* gaseous GeMeBr3⁺, doublet, cation of: tribromo(methyl)germane: ωB97X-D3(BJ) largest ∠Br–Ge–C 122 °